Computed values

At the LAK ΔSCF on r²SCAN geometries level, an In atom (with a share of the trapped electrons; neighbours O at 2.19, 2.19, 2.20 and 2.24 Å; nearest metal In at 3.01 Å; 2.76 Å from the defect) at interstitial H (charge -1; as a hydroxyl; nearest metals Ga at 2.7 Å, Zn at 2.7 Å, In at 2.8 Å, In at 3.0 Å and In at 3.2 Å) in amorphous In-Ga-Zn oxide (In:Ga:Zn = 10:1:1) (remark: not checked against measurements; a learned potential made the glass; it may ionize in a larger cell; metals trap two of the electrons, and in HSE06 such forms are almost never as stable as charge +1; includes a lasting rearrangement of the glass; without the cell's charged background, about 0.2 eV higher per unit of positive charge) shows a core-level In 3d binding-energy shift (relative to its element's mean in the defect-free film) of -0.32 eV.
According to r²SCAN ΔSCF, an In atom (neighbours O at 2.10, 2.11, 2.17, 2.43, 2.44 and 2.55 Å; H at 1.96 Å; nearest metal Ga at 3.20 Å; 1.96 Å from the defect) at interstitial H (charge -1; as H on metal; nearest metals In at 2.0 Å, In at 2.0 Å, Ga at 3.0 Å, Ga at 3.2 Å and In at 3.5 Å) in amorphous In-Ga oxide (In:Ga = 2:1) (remark: not checked against measurements; a learned potential made the glass; usually not the lowest form at this charge; includes a lasting rearrangement of the glass; without the cell's charged background, about 0.2 eV higher per unit of positive charge) has a core-level In 3d binding-energy shift (relative to its element's mean in the defect-free film) of -0.17 eV.
At the HSE06 ΔSCF on r²SCAN geometries level, an In atom (neighbours O at 2.07, 2.11, 2.20, 2.23 and 2.36 Å; H at 1.79 Å; nearest metal Ga at 2.92 Å; 1.79 Å from the defect) at interstitial H (charge -1; as H on metal; nearest metals In at 1.8 Å, Ga at 2.0 Å, Zn at 2.0 Å, Ga at 2.8 Å and Ga at 3.1 Å) in amorphous 3:2:1 indium-gallium-zinc oxide (remark: not checked against measurements; a learned potential made the glass; usually not the lowest form at this charge; without the cell's charged background, about 0.2 eV higher per unit of positive charge) shows a core-level In 3d binding-energy shift (relative to its element's mean in the defect-free film) of 0.04 eV.
According to r²SCAN ΔSCF, an In atom (with a share of the trapped electrons; neighbours O at 2.13, 2.18, 2.23 and 2.28 Å; H at 2.10 Å; nearest metal In at 3.02 Å; 1.98 Å from the defect) at an O vacancy holding one H (charge -1; as H on metal; the missing O was bonded to 2 In and 1 Ga; nearest metals In at 2.0 Å, In at 2.1 Å, Ga at 2.1 Å, Zn at 2.7 Å and Zn at 3.2 Å) in amorphous In-Ga-Zn oxide (In:Ga:Zn = 2:1:1) (remark: not checked against measurements; a learned potential made the glass; it may ionize in a larger cell; metals trap two of the electrons, and in HSE06 such forms are almost never as stable as charge +1; without the cell's charged background, about 0.2 eV higher per unit of positive charge) has a core-level In 3d binding-energy shift (relative to its element's mean in the defect-free film) of -0.31 eV.
According to PBEsol ΔSCF on r²SCAN geometries, the P–P complex (P_{In}–P_{In}) in indium phosphide (charge 0, atom: In with 4 P at 2.54 to 2.64 Å, 3.9 Å from the defect) (remark: such values missed their lab check, which had only other elements; one k-point can split like atoms by about 0.3 eV) has a core-level In 3d binding-energy shift (relative to the perfect crystal) of 0.15 eV.
According to HSE06 ΔSCF on r²SCAN geometries, an In atom (neighbours O at 2.08, 2.12, 2.15 and 2.15 Å; H at 1.85 Å; nearest metal Zn at 3.13 Å; 1.85 Å from the defect) at an O vacancy holding two H (charge 0; as two H on metals; the missing O was bonded to 2 In and 2 Zn; nearest metals Zn at 2.1 Å, In at 2.3 Å, In at 2.5 Å, In at 3.0 Å and Zn at 3.3 Å) in amorphous In-Zn oxide (In:Zn = 2:1) (remark: not checked against measurements; a learned potential made the glass; includes a lasting rearrangement of the glass) has a core-level In 3d binding-energy shift (relative to its element's mean in the defect-free film) of 0.05 eV.
According to r²SCAN ΔSCF, an In atom (neighbours O at 2.09, 2.15, 2.16 and 2.25 Å; H at 1.83 Å; nearest metal Ga at 3.21 Å; 1.83 Å from the defect) at interstitial H (charge -1; as H on metal; nearest metals In at 1.8 Å, In at 3.0 Å, Ga at 3.1 Å, Ga at 3.2 Å and Ga at 3.2 Å) in amorphous 1:4:1 indium-gallium-zinc oxide (remark: not checked against measurements; a learned potential made the glass; usually not the lowest form at this charge; includes a lasting rearrangement of the glass; without the cell's charged background, about 0.2 eV higher per unit of positive charge) has a core-level In 3d binding-energy shift (relative to its element's mean in the defect-free film) of -0.27 eV.
According to r²SCAN ΔSCF, a metal with a share of the trapped electrons at interstitial H (charge -1; with two electrons trapped on metals) in amorphous In-Ga oxide (In:Ga = 1:1) (remark: not checked against measurements; a learned potential made the glass; without the cell's charged background, about 0.2 eV higher per unit of positive charge; some sites may ionize in a larger cell; some sites aren't minima in HSE06; most sites include a lasting rearrangement of the glass; most sites are probably less stable than at charge +1) has a core-level In 3d binding-energy shift (relative to its element's mean in the defect-free film, mean over 47 sites where that is In) of -0.44 eV, a core-level In 3d binding-energy shift (relative to its element's mean in the defect-free film, lowest of 47 sites where that is In) of -1.00 eV, a core-level In 3d binding-energy shift (relative to its element's mean in the defect-free film, highest of 47 sites where that is In) of 0.08 eV, a core-level In 3d binding-energy shift (relative to its element's mean in the defect-free film, mean over the 8 sites where it's bonded to 3 O) of -0.59 eV, a core-level In 3d binding-energy shift (relative to its element's mean in the defect-free film, mean over the 26 sites where it's bonded to 4 O) of -0.37 eV and a core-level In 3d binding-energy shift (relative to its element's mean in the defect-free film, mean over the 11 sites where it's bonded to 5 O) of -0.43 eV.
According to HSE06 ΔSCF on r²SCAN geometries, an In atom (neighbours O at 2.11, 2.12, 2.14, 2.18 and 2.24 Å; nearest metal Zn at 3.13 Å; 2.67 Å from the defect) at interstitial H (charge +1; as a hydroxyl; nearest metals Zn at 2.4 Å, Zn at 2.4 Å, Zn at 2.4 Å, Zn at 2.6 Å and In at 2.7 Å) in amorphous 1:1:4 indium-gallium-zinc oxide (remark: not checked against measurements; a learned potential made the glass; includes a lasting rearrangement of the glass; without the cell's charged background, about 0.2 eV higher per unit of positive charge) has a core-level In 3d binding-energy shift (relative to its element's mean in the defect-free film) of 0.30 eV.
At the r²SCAN ΔSCF level, an In atom (neighbours O at 2.12, 2.14, 2.18, 2.20, 2.28 and 2.32 Å; nearest metal Zn at 3.31 Å) in amorphous 3:1:1 indium-gallium-zinc oxide (quenched structure 5, no defects) (remark: not checked against measurements; a learned potential made the glass) shows a core-level In 3d binding-energy shift (relative to its element's mean in the defect-free film) of -0.18 eV.
According to HSE06 ΔSCF on r²SCAN geometries, an In atom (with a share of the trapped electrons; neighbours O at 2.11, 2.21, 2.27 and 2.59 Å; H at 2.08 Å; nearest metal In at 2.84 Å; 1.55 Å from the defect) at an O vacancy holding one H (charge -1; as H on metal; the missing O was bonded to 2 In and 1 Zn; nearest metals In at 1.5 Å, In at 1.8 Å, Zn at 2.1 Å, Ga at 3.3 Å and Zn at 3.5 Å) in reduced-density amorphous InGaZnO₄ (ρ = 5.24 g cm⁻³) (remark: not checked against measurements; a learned potential made the glass; it may ionize in a larger cell; metals trap two of the electrons, and in HSE06 such forms are almost never as stable as charge +1; without the cell's charged background, about 0.2 eV higher per unit of positive charge) has a core-level In 3d binding-energy shift (relative to its element's mean in the defect-free film) of -0.29 eV.
At the HSE06 ΔSCF on r²SCAN geometries level, an In atom (with a share of the trapped electrons; neighbours O at 2.06, 2.18 and 2.20 Å; nearest metal In at 2.79 Å; 2.01 Å from the defect) at an O vacancy (charge 0; the missing O was bonded to 4 In; nearest metals In at 2.0 Å, In at 2.1 Å, In at 2.5 Å, In at 2.7 Å and Ga at 3.4 Å) in amorphous 4:1:1 indium-gallium-zinc oxide (remark: not checked against measurements; a learned potential made the glass) shows a core-level In 3d binding-energy shift (relative to its element's mean in the defect-free film) of -0.20 eV.
At the r²SCAN ΔSCF level, an In atom (with a share of the trapped electrons; neighbours O at 2.08, 2.14 and 2.24 Å; nearest metal Zn at 2.46 Å; 3.08 Å from the defect) at an O vacancy holding one H (charge -1; as H on metal; the missing O was bonded to 3 Zn; nearest metals Zn at 1.7 Å, Zn at 1.7 Å, Zn at 2.8 Å, Zn at 3.1 Å and In at 3.1 Å) in amorphous InZnO_x (In/Zn = 1/2) (remark: not checked against measurements; a learned potential made the glass; it may ionize in a larger cell; metals trap two of the electrons, and in HSE06 such forms are almost never as stable as charge +1; includes a lasting rearrangement of the glass; without the cell's charged background, about 0.2 eV higher per unit of positive charge) shows a core-level In 3d binding-energy shift (relative to its element's mean in the defect-free film) of -0.65 eV.
At the r²SCAN ΔSCF level, an In atom (with a share of the trapped electrons; neighbours O at 2.08, 2.13, 2.13 and 2.32 Å; H at 2.36 Å; nearest metal Ga at 2.78 Å; 2.23 Å from the defect) at an O vacancy with one H 2.2 Å away (charge -1; as H on metal; the missing O was bonded to 3 In and 1 Ga; the metals nearest to the vacant site are Ga at 1.6 Å, In at 2.2 Å, In at 2.5 Å, In at 2.5 Å and Ga at 3.4 Å) in amorphous 2:1:2 indium-gallium-zinc oxide (remark: not checked against measurements; a learned potential made the glass; it may ionize in a larger cell; metals trap two of the electrons, and in HSE06 such forms are almost never as stable as charge +1; without the cell's charged background, about 0.2 eV higher per unit of positive charge) shows a core-level In 3d binding-energy shift (relative to its element's mean in the defect-free film) of -0.16 eV.
According to r²SCAN ΔSCF, an In atom (neighbours O at 2.07, 2.08, 2.12, 2.19 and 2.28 Å; nearest metal In at 3.18 Å; 2.79 Å from the defect) at interstitial H (charge +1; as a hydroxyl; nearest metals In at 2.4 Å, In at 2.6 Å, Zn at 2.8 Å, In at 2.8 Å and In at 2.8 Å) in amorphous InZnO_x (In/Zn = 5/1) (remark: not checked against measurements; a learned potential made the glass; without the cell's charged background, about 0.2 eV higher per unit of positive charge) has a core-level In 3d binding-energy shift (relative to its element's mean in the defect-free film) of 0.34 eV.
According to PBEsol ΔSCF on HSE06 geometries, an In atom (bonded to 6 O at 2.08 to 2.41 Å; 2.8 Å from the defect's centre; 0.7 Å into the amorphous InGaZnO4 from the interface) at an O vacancy with added N (charge +5; 1.9 Å into the amorphous InGaZnO4 from the interface) in a stack of a-Al₂O₃/a-InGaZnO₄ stack (remark: atoms' shifts narrowly missed their lab check; one small model of the interface; includes a wider rearrangement of the stack; an unsure alignment; atoms move off their sites; the passivant doesn't stay bonded at the defect) has a core-level In 3d binding-energy shift (relative to the mean line inside the amorphous InGaZnO4 without the defect) of 0.94 eV, an initial-state part of the In 3d shift (relative to the mean line inside the amorphous InGaZnO4 without the defect) of 0.92 eV and a final-state (screening) part of the In 3d shift (relative to the mean line inside the amorphous InGaZnO4 without the defect) of 0.02 eV.
According to r²SCAN ΔSCF, an In atom (neighbours O at 2.09, 2.11, 2.13, 2.19 and 2.19 Å; nearest metal Zn at 3.38 Å; 2.41 Å from the defect) at an O vacancy (charge +2; the missing O was bonded to 4 In; nearest metals In at 2.2 Å, In at 2.4 Å, In at 2.6 Å, Ga at 2.7 Å and In at 2.8 Å) in amorphous In-Ga-Zn oxide (In:Ga:Zn = 2:3:1) (remark: not checked against measurements; a learned potential made the glass; without the cell's charged background, about 0.2 eV higher per unit of positive charge) has a core-level In 3d binding-energy shift (relative to its element's mean in the defect-free film) of 0.47 eV.
According to r²SCAN ΔSCF, an In atom (with a share of the trapped electrons; neighbours O at 2.09, 2.15, 2.22 and 2.27 Å; nearest metal Zn at 2.61 Å; 2.78 Å from the defect) at interstitial H (charge -1; as a hydroxyl; nearest metals Zn at 2.3 Å, Zn at 2.5 Å, Zn at 2.5 Å, Zn at 2.5 Å and In at 2.8 Å) in amorphous InZnO_x (In/Zn = 1/5) (remark: not checked against measurements; a learned potential made the glass; it may ionize in a larger cell; metals trap two of the electrons, and in HSE06 such forms are almost never as stable as charge +1; includes a lasting rearrangement of the glass; without the cell's charged background, about 0.2 eV higher per unit of positive charge) has a core-level In 3d binding-energy shift (relative to its element's mean in the defect-free film) of -0.75 eV.
At the LAK ΔSCF on r²SCAN geometries level, an In atom (neighbours O at 2.03, 2.07, 2.08, 2.14 and 2.32 Å; nearest metal Ga at 2.99 Å; 2.76 Å from the defect) at interstitial H (charge +1; as a hydroxyl; nearest metals Ga at 2.5 Å, Ga at 2.6 Å, In at 2.8 Å, Ga at 2.8 Å and In at 2.9 Å) in amorphous In-Ga oxide (In:Ga = 1:5) (remark: not checked against measurements; a learned potential made the glass; without the cell's charged background, about 0.2 eV higher per unit of positive charge) shows a core-level In 3d binding-energy shift (relative to its element's mean in the defect-free film) of 0.32 eV.
According to r²SCAN ΔSCF, an In atom (with a share of the trapped electrons; neighbours O at 2.16, 2.18, 2.23 and 2.39 Å; nearest metal Zn at 2.67 Å; 2.56 Å from the defect) at an O vacancy holding one H (charge -1; as H on metal; the missing O was bonded to 3 In; nearest metals In at 2.1 Å, In at 2.6 Å, In at 2.6 Å, Ga at 2.6 Å and Ga at 3.1 Å) in amorphous In-Ga-Zn oxide (In:Ga:Zn = 2:1:3) (remark: not checked against measurements; a learned potential made the glass; the structure isn't a minimum in HSE06; it may ionize in a larger cell; metals trap two of the electrons, and in HSE06 such forms are almost never as stable as charge +1; without the cell's charged background, about 0.2 eV higher per unit of positive charge) has a core-level In 3d binding-energy shift (relative to its element's mean in the defect-free film) of -0.92 eV.
At the LAK ΔSCF on r²SCAN geometries level, an In atom (neighbours O at 2.11, 2.14, 2.15, 2.20, 2.24 and 2.30 Å; nearest metal Ga at 2.96 Å; 3.69 Å from the defect) at interstitial H (charge +1; as a hydroxyl; nearest metals In at 2.7 Å, In at 2.7 Å, In at 2.8 Å, In at 2.9 Å and In at 3.0 Å) in amorphous InGaO_x (In/Ga = 3/1) (remark: not checked against measurements; a learned potential made the glass; includes a lasting rearrangement of the glass; without the cell's charged background, about 0.2 eV higher per unit of positive charge) shows a core-level In 3d binding-energy shift (relative to its element's mean in the defect-free film) of -0.19 eV.
At the HSE06 ΔSCF on r²SCAN geometries level, an In atom (with a share of the trapped electrons; neighbours O at 2.15, 2.20, 2.22, 2.32 and 2.48 Å; nearest metal In at 2.82 Å; 3.98 Å from the defect) at interstitial H (charge -1; as a hydroxyl; nearest metals In at 2.5 Å, In at 2.6 Å, In at 2.7 Å, In at 2.8 Å and In at 2.9 Å) in amorphous form of In₂O₃ (remark: not checked against measurements; a learned potential made the glass; it may ionize in a larger cell; metals trap two of the electrons, and in HSE06 such forms are almost never as stable as charge +1; includes a lasting rearrangement of the glass; without the cell's charged background, about 0.2 eV higher per unit of positive charge) shows a core-level In 3d binding-energy shift (relative to its element's mean in the defect-free film) of -0.11 eV.
According to HSE06 ΔSCF on r²SCAN geometries, an In atom (neighbours O at 2.12, 2.17, 2.18 and 2.20 Å; H at 1.86 Å; nearest metal Zn at 3.17 Å; 1.86 Å from the defect) at an O vacancy with one H 2.0 Å away (charge -1; as H on metal; the missing O was bonded to 1 In, 1 Ga and 1 Zn; the metals nearest to the vacant site are Zn at 1.6 Å, Ga at 1.7 Å, In at 2.3 Å, Zn at 3.4 Å and In at 3.4 Å) in amorphous 5:1:6 indium-gallium-zinc oxide (remark: not checked against measurements; a learned potential made the glass; it may ionize in a larger cell; metals trap two of the electrons, and in HSE06 such forms are almost never as stable as charge +1; without the cell's charged background, about 0.2 eV higher per unit of positive charge) has a core-level In 3d binding-energy shift (relative to its element's mean in the defect-free film) of -0.05 eV.
According to HSE06 ΔSCF on r²SCAN geometries, an In atom (neighbours O at 2.06, 2.11, 2.17 and 2.19 Å; H at 1.81 Å; nearest metal Zn at 3.01 Å; 1.81 Å from the defect) at an O vacancy holding one H (charge -1; as H on metal; the missing O was bonded to 3 In; nearest metals In at 1.9 Å, In at 2.2 Å, In at 2.2 Å, Zn at 3.5 Å and Zn at 3.5 Å) in amorphous 3:1:2 indium-gallium-zinc oxide (remark: not checked against measurements; a learned potential made the glass; it may ionize in a larger cell; metals trap two of the electrons, and in HSE06 such forms are almost never as stable as charge +1; includes a lasting rearrangement of the glass; without the cell's charged background, about 0.2 eV higher per unit of positive charge) has a core-level In 3d binding-energy shift (relative to its element's mean in the defect-free film) of -0.22 eV.
At the r²SCAN ΔSCF level, the metal atom (of those within 4 Å) whose 1s level changes most at an O vacancy (charge +2) in amorphous In-Ga-Zn oxide (In:Ga:Zn = 1:2:1) (remark: not checked against measurements; a learned potential made the glass; without the cell's charged background, about 0.2 eV higher per unit of positive charge; some sites aren't minima in HSE06; some sites include a lasting rearrangement of the glass) shows a core-level In 3d binding-energy shift (relative to its element's mean in the defect-free film, lowest of 6 sites where that is In) of -0.14 eV and a core-level In 3d binding-energy shift (relative to its element's mean in the defect-free film, highest of 6 sites where that is In) of 1.07 eV.
At the HSE06 ΔSCF on r²SCAN geometries level, an In atom (neighbours O at 2.09, 2.13, 2.20, 2.21, 2.28 and 2.47 Å; nearest metal Zn at 3.05 Å) in amorphous InZnO_x (In/Zn = 1/3) (quenched structure 7, no defects) (remark: not checked against measurements; a learned potential made the glass) shows a core-level In 3d binding-energy shift (relative to its element's mean in the defect-free film) of 0.09 eV.